DFT results

Formula	Symmetry	Case	Theory	Remark	Result	measured
ThAu2Al2	P4/nmm	La substituting for Th, 10% La	DFT (r2SCAN)	-	density of states within about 0.4 eV of the Fermi level 0.416 states/eV per atom	-
β-Y2Si2O7	C2/m	(110) surface, 16.3 Å film	HSE06@PBE	-	theoretical smallest direct gap 5.889 eV	-
zinc-blende AlAs	F-43m	(110) surface, 4.1 Å film	DFT (r2SCAN)	-	ionization energy 6.0 eV	AlAs (F-43m): ionisation energy = 6 eV
SnGe2SeTe2	No. 156	Ge_Se^0, simulation box of 24 atoms	vdW-DF-C09	-	theoretical widest gap near the Fermi level 0.261 eV; theoretical gap between filled and empty levels 0.000 eV	-
La2O2Bi2SeS3	-	ultrathin sheet	MACE-MPA-0 (machine-learned potential)	doubtful: the cell and its end members may not have kept one structure	energy of mixing from LaOBiS2 and LaOBiSe2 as such sheets 12.33 meV/atom	-
ordered AgCl0.6Br0.4	No. 71	(100) facet, film 3.9 angstroms in thickness	SevenNet-0 (machine-learned potential)	-	surface energy 0.1 J/m2	-
PdNiGeSi	No. 31	(100) facet, film 5.2 angstroms in thickness	BLYP	-	work function 4.0 eV	-
L21 LuAu2In	-	Ag_Au, substitution level 1/16	DFT (PBE)	-	density of states within about 0.4 eV of the Fermi level 0.370 states/eV per atom	-
tantalum tungsten selenide TaWSe4	-	vanadium substituting for Ta in a sheet, substitution level 1/6	DFT (r2SCAN)	doubtful: it includes the strain energy of another functional's geometry	substitution energy 0.2 eV	-
zirconium telluride Zr5Te4	No. 87	(110) facet, film 15.2 angstroms in thickness	DFT (r2SCAN)	-	work function 3.6 eV	-
NbWS2Te2	No. 187	Fe_W, substitution level 1/4	SevenNet-0 (machine-learned potential)	doubtful: it includes the strain energy of another functional's geometry	substitution energy 0.6 eV	-
ordered Mg0.5Zn0.5F2	No. 65	V_Mg^0, biaxially strained by -2% in the (001) plane (tetragonal {001}), cell of 24 atoms	TPSS	-	largest spin moment on one atom 0.257 μB	-
rock-salt lead selenide	No. 225	-	r2SCAN+rVV10	doubtful: it includes the strain energy of another functional's geometry	formation energy -0.7 eV/atom	formation enthalpy = -102.9 kJ/mol, or -0.5332 eV/atom (298 K)
PtNiGeSi	Pmn21	(100) surface, 7.0 Å film	RPBE	doubtful: it includes the strain energy of another functional's geometry	surface energy 1.3 J/m2	-
indium arsenide	-	Pb_In, substitution level 1/16	RPBE	-	theoretical gap between filled and empty levels 0.000 eV	-
Sc2SeTe2	No. 187	Se_Te^0, simulation box of 35 atoms	DFT (PBE)	-	mean outward shift of the defect site's first shell of neighbours -0.126 Å; largest shift of a host atom 0.484 Å	-